BaW2S6 in C2/m
functional: HSE06
frequency of the lowest Γ-point optical mode (negative values denote imaginary frequencies): 25.65 cm⁻¹

NbN (niobium mononitride) in I4₁md, -1.2% biaxial strain parallel to (001)
functional: r2SCAN
a-axis length: 2.870 Å
lattice parameter c: 10.36 Å
density ρ: 8.321 g/cm3
mean nearest-neighbour (NN) spacing: 2.200 Å
shortest center-to-vertex distance in the Nb coordination polyhedron: 2.200 Å
maximum distance from Nb to its first-shell neighbors: 2.257 Å
experiment: unstrained NbN (fcc, Fm-3m): density = 8.47 g/cm³

CdHg4Te5 in Imm2
functional: r2SCAN
frequency of the lowest Γ-point optical mode (negative values denote imaginary frequencies): 16.45 cm⁻¹

Be₂Zn₃S₄Se in I4̄m2, [100], [001] shear strain component = +3.6%
functional: PBEsol
frequency of the lowest Γ-point optical mode (negative values denote imaginary frequencies): 71.87 cm⁻¹
direction-averaged optical dielectric constant: 5.978
direction-averaged n(0): 2.445

Ge₂STeSe₂ in Cm, at the lattice parameters of Si₂STeSe₂
functional: DD-RSH-CAM
calculated energy band gap: 1.89 eV

Si₅C₃ in R3m, +1% uniaxial deformation along [0001]
functional: PBEsol
near-Fermi-level density of states (DOS, window half-width ≈ 0.2 eV): 0.231 states/eV per atom
elastic strain energy: 0.879 meV atom⁻¹
tension-positive uniaxial stress: 1.557 GPa

Ga5AlN4As2 in P3m1
functional: PBEsol
near-Fermi-level density of states (DOS, window half-width ≈ 0.4 eV): 0.132 states/eV per atom

MgNiCuSn in F4̄3m
functional: PBEsol
frequency of the lowest Γ-point optical mode (negative values denote imaginary frequencies): 106.6 cm⁻¹
electron-phonon coupling constant λ: 0.363
electron MFP at 300 K: 13.38 nm

In₃Al₂N₅ in Imm2
functional: PBEsol
volume: 13.3 Å^3/atom

HfSn₃S₆Se₂ in C2/m
functional: rev-vdW-DF2
volume: 24.8 Å^3/atom

NaMgBN₂ in I4̄m2
functional: PBEsol
direction-averaged optical dielectric constant: 3.100
direction-averaged n(0): 1.761
birefringence n_∥ − n_⊥ relative to the optic axis: 0.229

Bi₂InSe₄Cl in C2/m
functional: r2SCAN
remark: doubtful: it relaxed to a cell whose proportions differ from the given one's by over 8%
orientationally averaged effective hole mass (harmonic average): 0.566 m_0
shear modulus (VRH average): 15.92 GPa
modulus of elasticity (Hill average): 39.87 GPa
VRH Poisson's ratio: 0.252
isotropic aggregate V_P: 2.700 km/s
S-wave velocity of the polycrystalline material: 1.555 km/s

ZrSn₂S₄Se₂ in Cm, +1.5% biaxial strain parallel to (010)
functional: LDA
volume: 23.3 Å^3/atom

LaLu₃N₂Se₂F₂ in Cm, ε_biax = +1% in the (010) plane, all other strains zero
functional: r2SCAN
static dielectric constant κ: 15.1

Sr2CdAsSb in Cmc21, +1.5% biaxial strain in the (010) plane
functional: PBEsol
frequency of the lowest Γ-point optical mode (negative values denote imaginary frequencies): 48.99 cm⁻¹

PbCdSSe in P63mc, on the lattice of HgCdSSe
functional: HISS
calculated energy band gap: 1.49 eV